Simulation summary

The reaction SiH4 → SiH3* + H* (opening one of the surface's Si-O bonds) on dried a-SiO2 with strained, exposed Si sites and 1.4 free OH/nm² (1.45 nm² cell, gas at 10 Pa) was studied in transition-state theory on HSE06-D3(BJ)//r²SCAN+rVV10 (remark: r2SCAN+rVV10 missed its lab check on sticking probabilities; one patch of a glass that a learned potential made; the product can fall back, so it assumes a further step that takes 1 s; the slab has a lower form), where its log10 of the net rate per site in s⁻¹, ignoring competing reactions (150 °C) equals 0.5, its log10 of the net rate per site in s⁻¹, ignoring competing reactions (250 °C) equals 0.7, its log10 of the net rate per site in s⁻¹, ignoring competing reactions (350 °C) equals -0.2 and its log10 of the net rate per site in s⁻¹, ignoring competing reactions (450 °C) equals -1.8.
The reaction Hf(OtBu)4 → Hf(OtBu)3* + OtBu* (Hf(OtBu)4 = tetrakis(tert-butoxo)hafnium) on clean Pt(111) surface (1.67 nm² cell, gas at 10 Pa) was studied in transition-state theory on r²SCAN+rVV10 (remark: this method missed its lab check on sticking probabilities; its electronic state is in doubt; the product can fall back, so it assumes a further step that takes 1 s; the saddle may be that of another motion; with estimated vibrations), where its log10 of the net rate per site in s⁻¹, ignoring competing reactions (150 °C) equals -0.2, its log10 of the net rate per site in s⁻¹, ignoring competing reactions (250 °C) equals -0.3, its log10 of the net rate per site in s⁻¹, ignoring competing reactions (350 °C) equals -0.4 and its log10 of the net rate per site in s⁻¹, ignoring competing reactions (450 °C) equals -0.4.
AlH2* → AlH* + H* on Rh(111) was studied in optB88-vdW//rev-vdW-DF2 (remark: this method puts whole depositions too far uphill; a bond is so stretched that an adsorbate may be little more than its pieces), where its reaction energy (each species adsorbed separately) equals -0.04 eV.
The reaction O-H* + SiMe3(NMe2) → O-SiMe3* + HNMe2 (SiMe3(NMe2) = (dimethylamino)trimethylsilane) on hydroxylated monoclinic HfO2(-111) slab with a terminal OH density of 2.3 nm⁻² and a bridging OH density of 2.3 nm⁻² (1.31 nm² cell, gas at 10 Pa) was studied in transition-state theory on HSE06-D3(BJ)//r²SCAN+rVV10 (remark: r2SCAN+rVV10 missed its lab check on sticking probabilities; the adsorbed and transition states count from slightly different forms of the surface; the reference surface relaxed to a lower form), where its log10 of the net rate per site in s⁻¹, ignoring competing reactions (150 °C) equals 1.8, its log10 of the net rate per site in s⁻¹, ignoring competing reactions (250 °C) equals 0.9, its log10 of the net rate per site in s⁻¹, ignoring competing reactions (350 °C) equals 0.2 and its log10 of the net rate per site in s⁻¹, ignoring competing reactions (450 °C) equals -0.2.
Within B2GP-PLYP-D3(BJ)//ωB97X-D3(BJ), the gas-phase dissociative electron attachment e⁻ + nPrCHO → nPr + HCO⁻ (parent molecule: butanal) (remark: not checked against measurements) is found to have a thermochemical threshold energy at 0 K of 3.23 eV.
Within rev-vdW-DF2, the dissociation of adsorbed PO into adsorbed O and P on Al/Co-terminated CoAl(110) is found to have a O-P distance in the transition state (breaking bond) of 1.97 Å, a magnitude of the transition state's imaginary frequency (rigid slab) of 110 cm-1, a net Bader charge on the adsorbate in the transition state of -1.43 e and a zero-point correction to the forward barrier of -0.04 eV.
the hydrogen adatom on unpassivated Ge(100) with dimers buckled in a p(2×2) pattern (coverage 0.78 per nm²) was studied in ωB97M-V//r²SCAN+rVV10 (remark: the same calculation in r2SCAN+rVV10 missed its lab check), where its adsorption energy (negative if bound) equals -2.80 eV and its adsorption energy (against half a free H2 molecule) equals -0.44 eV.
Within r2SCAN, an extra Ca atom in amorphous fluorosilicate glass (SiOF) with 7% F (charge +1, mean over cells' lowest sites) (remark: the glass is a bond-switching model; charge or spin leaves the guest in some cells) is found to have a Bader charge of Ca of 1.38 e and a net spin moment of 1 μB.